Task: estimate the PBE0-D3(BJ) on r²SCAN+rVV10 geometries result for one Ne atom in hydrogenated a-SiCN containing 21 atom % H (Si$_{46}$N$_{32}$C$_{26}$H$_{28}$ supercell) (most favorable site in one cell, center to nearest glass atom 2.34 Å before insertion, shortest contact after insertion 2.35 Å for Ne–H) (remark: not checked against measurements; the glass is a bond-switching model; bonds of the glass change; counted from a lower form of the glass).
Answer: E$_{sol}$ (vs. free gas, < 0 if bound) -0.09 eV

Task: estimate the HSE06 on r²SCAN geometries result for an extra In atom in organosilicate glass (SiCOH) with one methyl group to three Si (defect charge 0, energetically preferred site of each cell, arithmetic mean over cells) (remark: not checked against measurements; the glass is a bond-switching model).
Answer: E$_{sol}$ vs. isolated In atom -0.06 eV

Task: estimate the rev-vdW-DF2 on r²SCAN+rVV10 geometries result for one HF molecule in hydrogenated a-SiCN containing 39 atom % H (Si$_{36}$N$_{22}$C$_{28}$H$_{54}$ supercell) (most favorable site in one cell, center to nearest glass atom 1.75 Å before insertion, shortest contact after insertion 1.49 Å for H–N) (remark: not checked against measurements; the glass is a bond-switching model; for the intact gas, which may also react with the glass).
Answer: E$_{sol}$ (vs. free gas, < 0 if bound) -0.73 eV

Q: What does RPBE on r²SCAN geometries give for an interstitial sodium atom in TaSi$_{2}$ in P6$_{2}$22, hexagonal (remark: not checked against measurements; it pushes an atom of Si off its site)?
A: The solution energy of Na relative to bulk Na is 6.73 eV.

Task: estimate the r²SCAN+rVV10 result for one Ne atom in Si$_{28}$B$_{24}$N$_{54}$C$_{8}$H$_{10}$ model of amorphous SiBCN with 8 at.% hydrogen (most favorable site in one cell, center to nearest glass atom 2.47 Å before insertion, shortest contact after insertion 2.49 Å for Ne–H) (remark: not checked against measurements; the glass is a bond-switching model).
Answer: E$_{sol}$ (vs. free gas, < 0 if bound) -0.16 eV and ZPE term in the dissolution energy 0.01 eV

Q: What does optB86b-vdW on r²SCAN geometries give for tungsten replacing molybdenum in MoN in Pnma, orthorhombic (chemical potentials bounded by the elemental phases or spontaneous vacancy formation, competing compounds not considered) (remark: not checked against measurements; the perfect host can distort, which makes this less sure)?
A: The solution energy of W under Mo-rich conditions, relative to bulk W is 0.36 eV and the solution energy of W under N-rich conditions, relative to bulk W is -0.71 eV.

Q: What does PBE0-D3(BJ) on r²SCAN+rVV10 geometries give for one CO2 molecule in hydrogenated amorphous silicon (a-Si:H) containing 10% hydrogen (H$_{12}$Si$_{108}$ supercell) (most favorable site in one cell, center to nearest glass atom 2.36 Å before insertion, shortest contact after insertion 2.32 Å for O–H) (remark: not checked against measurements; a learned potential made the glass; for the intact gas, which may also react with the glass)?
A: The E$_{sol}$ (vs. free gas, < 0 if bound) is -0.26 eV.

Q: What does r²SCAN+rVV10 on rescaled r²SCAN geometries give for B trapped at a vacancy of Si in Ni$_{3}$Si in Pm-3m, cubic (vacancy creation plus B insertion beside 12 Ni, B$_{2}$H$_{6}$ dissociating to supply B and give off H$_{2}$, removed Si at the pure element's chemical potential) (remark: not checked against measurements)?
A: The solution energy E$_{sol}$ excluding zero-point energy is 2.52 eV and the heat of solution with the ZPE correction calculated in r2SCAN is 2.11 eV.

Task: estimate the r²SCAN result for the Ca interstitial defect in hydrogenated a-C with 36 at.% H (charge state q = +1, electron chemical potential at midgap, average over the cells' most stable sites) (remark: not checked against measurements; the glass is a bond-switching model; the glass settled further in some cells; charge or spin leaves the guest in some cells).
Answer: solution energy referenced to bulk Ca 0.33 eV and E$_{sol}$ vs. isolated Ca atom -1.78 eV

Q: What does r²SCAN give for interstitial In in amorphous Si$_{2}$N$_{2}$O (defect charge 0, energetically preferred site of each cell, arithmetic mean over cells) (remark: not checked against measurements; a learned potential made the glass; charge or spin leaves the guest in some cells; the guest binds to a flaw of the glass in some cells)?
A: The solution energy referenced to bulk In is 1.80 eV and the E$_{sol}$ vs. isolated In atom is -0.59 eV.

Q: What does RPBE on rescaled r²SCAN geometries give for Cl trapped at a vacancy in Cu in Fm-3m, cubic (Cl coordination: 12 Cu, incl. E$_{f}$(vacancy), Cl source: HCl, H$_{2}$ released) (remark: not checked against measurements)?
A: The solution energy E$_{sol}$ excluding zero-point energy is 2.69 eV and the heat of solution with the ZPE correction calculated in r2SCAN is 2.66 eV.

Task: estimate the r²SCAN+rVV10 on r²SCAN geometries result for interstitial Y in a-SiCN:H with 39 at.% H (charge state q = +2, electron chemical potential at midgap, average over the cells' most stable sites) (remark: not checked against measurements; the glass is a bond-switching model; charge or spin leaves the guest in some cells; the glass settled further in some cells).
Answer: solution energy referenced to bulk Y 1.28 eV and E$_{sol}$ vs. isolated Y atom -3.05 eV

Task: estimate the RPBE on rescaled r²SCAN geometries result for P trapped at a vacancy in Ru in P6$_{3}$/mmc, hexagonal (P coordination: 12 Ru, incl. E$_{f}$(vacancy), P source: P2 gas) (remark: not checked against measurements).
Answer: solution energy E$_{sol}$ excluding zero-point energy -0.30 eV and heat of solution with the ZPE correction calculated in r2SCAN -0.30 eV

Q: What does rev-vdW-DF2 on r²SCAN+rVV10 geometries give for one N2 molecule in organosilicate glass (SiCOH) with 25% of its bridges as Si-CH$_{2}$-Si (Si$_{32}$C$_{16}$O$_{48}$H$_{32}$ model) (most favorable site in one cell, center to nearest glass atom 2.7 Å before insertion, shortest contact after insertion 2.58 Å for N–H) (remark: not checked against measurements; the glass is a bond-switching model)?
A: The E$_{sol}$ (vs. free gas, < 0 if bound) is -0.26 eV.

Task: estimate the PBEsol on rescaled r²SCAN geometries result for an interstitial phosphorus atom in TiSi$_{2}$ in Fddd, orthorhombic (lowest-energy site, P referenced to PH$_{3}$ with H$_{2}$ as by-product) (remark: not checked against measurements; a lower, broken-up form of the interstitial isn't counted).
Answer: solution energy E$_{sol}$ excluding zero-point energy 2.17 eV and heat of solution with the ZPE correction calculated in r2SCAN 1.99 eV

Q: What does r²SCAN+rVV10 give for one Ar atom in amorphous Si3N4 (at one cell's lowest site, centred 2.36 Å from the nearest atom of the undisturbed glass, closest contact Ar to N 2.57 Å) (remark: not checked against measurements; a learned potential made the glass)?
A: The E$_{sol}$ (vs. free gas, < 0 if bound) is 1.42 eV and the ZPE term in the dissolution energy is 0.04 eV.

Q: What does PBEsol on rescaled r²SCAN geometries give for Br trapped at a vacancy in Rh in Fm-3m (Br next to 12 Rh, including the vacancy's formation, Br taken from HBr with release of H2) (remark: not checked against measurements)?
A: The solution energy E$_{sol}$ excluding zero-point energy is 3.33 eV and the heat of solution with the ZPE correction calculated in r2SCAN is 3.31 eV.

Task: estimate the RPBE on r²SCAN geometries result for interstitial Ta in amorphous Ru$_{50}$Ta$_{50}$ (relaxation started from the biggest holes in the network, averaged over sites) (remark: not checked against measurements; a learned potential made the glass).
Answer: solution energy referenced to bulk Ta 0.59 eV and E$_{sol}$ at the TS of the minimum-barrier hop (vs. bulk Ta) 1.79 eV

Q: What does optB86b-vdW on r²SCAN geometries give for aluminum replacing nitrogen in Nb$_{2}$N in P-31m, trigonal (most stable of the symmetry-inequivalent sites) (remark: not checked against measurements)?
A: The Al impurity formation energy, referenced to bulk Al and N$_{2}$ is 6.71 eV.

Q: What does PBEsol on r²SCAN geometries give for interstitial Al in amorphous AlN (charge state q = +3, electron chemical potential at midgap, average over the cells' most stable sites) (remark: not checked against measurements; a learned potential made the glass)?
A: The solution energy referenced to bulk Al is -0.20 eV and the E$_{sol}$ vs. isolated Al atom is -4.01 eV.

Task: estimate the RPBE on rescaled r²SCAN geometries result for N trapped at a vacancy of Si in NiSi in Pnma, orthorhombic (N with 2 Si and 2 Ni neighbors, one Ni leaving its site to form the antisite Ni_Si, incl. vacancy formation, μ_N from N$_{2}$(g), μ_Si from pure Si) (remark: not checked against measurements).
Answer: solution energy E$_{sol}$ excluding zero-point energy 3.12 eV and heat of solution with the ZPE correction calculated in r2SCAN 3.16 eV

Q: What does r²SCAN give for germanium replacing aluminum in AlRu in Pm-3m, cubic (chemical potentials bounded by the elemental phases or spontaneous vacancy formation, competing compounds not considered) (remark: not checked against measurements)?
A: The solution energy of Ge under Ru-rich conditions, relative to bulk Ge is -0.90 eV and the solution energy of Ge under Al-rich conditions, relative to bulk Ge is 0.53 eV.

Task: estimate the RPBE on r²SCAN geometries result for Cu on Si's site in Ti5Si3 in P63/mcm (rich limits set by the pure elements or spontaneous vacancies, ignoring other compounds) (remark: not checked against measurements).
Answer: solution energy of Cu under Ti-rich conditions, relative to bulk Cu 0.05 eV and solution energy of Cu under Si-rich conditions, relative to bulk Cu 2.05 eV

Task: estimate the RPBE on rescaled r²SCAN geometries result for B trapped at a vacancy of C in TiC in Fm-3m, cubic (6 Ti around B, vacancy creation plus B insertion, α-boron and elemental C reservoirs) (remark: not checked against measurements).
Answer: solution energy E$_{sol}$ excluding zero-point energy 1.13 eV

Q: What does r²SCAN+rVV10 give for one CH4 molecule in hydrogenated a-C containing 36 atom % H (C$_{96}$H$_{54}$ supercell) (site of lowest insertion energy in one supercell, nearest atom of the unperturbed glass 2.32 Å from its center, tightest contact H–H 1.84 Å) (remark: not checked against measurements; the glass is a bond-switching model)?
A: The E$_{sol}$ (vs. free gas, < 0 if bound) is 0.37 eV and the ZPE term in the dissolution energy is 0.12 eV.

Task: estimate the PBEsol on rescaled r²SCAN geometries result for an interstitial boron atom in AlOs in Pm-3m, cubic (energetically preferred site, B with 2 Al and 4 Os neighbors, B$_{2}$H$_{6}$ as the B source, H$_{2}$ released) (remark: not checked against measurements).
Answer: solution energy E$_{sol}$ excluding zero-point energy 1.11 eV and heat of solution with the ZPE correction calculated in r2SCAN 0.82 eV

Q: What does r²SCAN+rVV10 on rescaled r²SCAN geometries give for N trapped at a vacancy of Au in Al$_{2}$Au in Fm-3m, cubic (nitrogen absorbed from gaseous N$_{2}$ at a site bordered by 4 Al, counting the cost of creating the vacancy by moving one Au to its elemental phase) (remark: not checked against measurements)?
A: The solution energy E$_{sol}$ excluding zero-point energy is 1.86 eV and the heat of solution with the ZPE correction calculated in r2SCAN is 1.86 eV.

Task: estimate the PBEsol on rescaled r²SCAN geometries result for H trapped at a vacancy of C in Mo$_{2}$C in Pbcn, orthorhombic (hydrogen absorbed from gaseous H$_{2}$ at a site bordered by 6 Mo, counting the cost of creating the vacancy by moving one C to its elemental phase) (remark: not checked against measurements).
Answer: solution energy E$_{sol}$ excluding zero-point energy 0.41 eV and heat of solution with the ZPE correction calculated in r2SCAN 0.45 eV

Task: estimate the r²SCAN+rVV10 result for one CO2 molecule in amorphous SiO2 of low density (at one cell's lowest site, centred 3.04 Å from the nearest atom of the undisturbed glass, closest contact O to O 2.95 Å) (remark: not checked against measurements; the glass is a bond-switching model).
Answer: E$_{sol}$ (vs. free gas, < 0 if bound) -0.43 eV and ZPE term in the dissolution energy 0.02 eV

Q: What does PBEsol on r²SCAN geometries give for an interstitial Al atom in organosilicate glass (SiCOH) with 25% CH$_{2}$ bridges (charge state q = +2, electron chemical potential at midgap, average over the cells' most stable sites) (remark: not checked against measurements; the glass is a bond-switching model)?
A: The solution energy referenced to bulk Al is 4.18 eV and the E$_{sol}$ vs. isolated Al atom is 0.37 eV.

Q: What does r²SCAN+rVV10 give for one Ne atom in FSG (SiOF) with 7 at.% F (modeled as Si$_{36}$F$_{8}$O$_{68}$) (most favorable site in one cell, center to nearest glass atom 2.93 Å before insertion, shortest contact after insertion 2.94 Å for Ne–O) (remark: not checked against measurements; the glass is a bond-switching model)?
A: The E$_{sol}$ (vs. free gas, < 0 if bound) is -0.16 eV and the ZPE term in the dissolution energy is 0.01 eV.

Task: estimate the PBEsol on r²SCAN geometries result for an interstitial ruthenium atom in W$_{2}$C in P-31m, trigonal (remark: not checked against measurements).
Answer: solution energy of Ru relative to bulk Ru 5.04 eV